Simulation summary

According to HISS, a twofold-coordinated N with a dangling bond (bonded to two Si) near the Si4O5N2/Si(001) interface (4.6 Å into the amorphous Si4O5N2 from interface 2, total charge 0, reaction: N-H + H′2 → N-H′ + HH′) (remark: one path at one site in one model; the reactants have a lower arrangement; not checked against measurements) has an energy of the initial state relative to the neutral passivated site alone and H2 in the gas of 0.10 eV.
At the HSE06 level, an N dangling bond (backed by two Si and one Ga) near the interface of Si3N4 on the polar faces of Al0.25Ga0.75N (1.1 Å into the amorphous Si3N4 from interface 1, the metal face, (0001), of Al0.25Ga0.75N against Si3N4, total charge 0, reaction: N-H + H′2 → N-H′ + HH′) (remark: one path at one site in one model; an end point may not be fully relaxed; the path dips below its start; not checked against measurements) shows an energy of the initial state relative to the neutral passivated site alone and H2 in the gas of 1.96 eV.
At the r²SCAN level, a silicon dangling bond back-bonded to one silicon and two germanium atoms near the interface of HfO2/SiO2 on Si0.75Ge0.25(001) biaxially strained to match silicon (0.6 Å into the Si0.75Ge0.25 from interface 4, the lower (001) face of Si0.75Ge0.25 against SiO2, total charge 0, reaction: Si-H + H′2 → Si-H′ + HH′) (remark: one path at one site in one model; the same calculation in HSE06 missed its lab check) shows an energy of the initial state relative to the neutral passivated site alone and H2 in the gas of 0.31 eV, an energy of the transition state relative to the neutral passivated site alone and H2 in the gas of 3.05 eV and an energy of the final state relative to the neutral passivated site alone and H2 in the gas of 0.31 eV.
At the r²SCAN+rVV10 level, a C dangling bond with three Si back bonds near the interface of SiO2 on 4H-SiC{0001} polar faces (0.8 Å into the 4H-SiC from interface 2, the C face, (000-1), of 4H-SiC against SiO2, total charge 0, reaction: C-H + H′2 → C-H′ + HH′) (remark: one path at one site in one model; the same calculation in HSE06 missed its lab check) shows an energy of the initial state relative to the neutral passivated site alone and H2 in the gas of -0.08 eV, an energy of the transition state relative to the neutral passivated site alone and H2 in the gas of 3.28 eV and an energy of the final state relative to the neutral passivated site alone and H2 in the gas of -0.02 eV.
At the HISS level, an N DB with three Ga back bonds near the Al2O3/(0001) Al0.25Ga0.75N interface (1.0 Å into the Al0.25Ga0.75N from interface 2, the N face, (000-1), of Al0.25Ga0.75N against Al2O3, total charge 0, reaction: N-H + H′2 → N-H′ + HH′) (remark: one path at one site in one model; not checked against measurements) shows an energy of the initial state relative to the neutral passivated site alone and H2 in the gas of 0.83 eV and an energy of the final state relative to the neutral passivated site alone and H2 in the gas of 0.83 eV.